First-principles data

clean amorphous Al2O3 surface, reaction Al* + Hhfac(g) → Al(hfac)* + H* (on O) at a top Al atom (originally bonded to 3 O), in-plane supercell area: 1.11 nm2; r2SCAN+rVV10 (remark: not checked against measurements; one patch of a glass that a learned potential made); energy of reaction for ligand uptake: -3.15 eV
β-ZrF4(100) + 1 ZrF4 unit, reaction Zr* + F* + C2H6(g) → Zr(C2H5)* + HF(g) at the added Zr atom (originally bonded to 6 F), in-plane supercell area: 1.54 nm2; ωB97M-V//r2SCAN+rVV10 (remark: not checked against measurements); energy of reaction for ligand uptake: 2.08 eV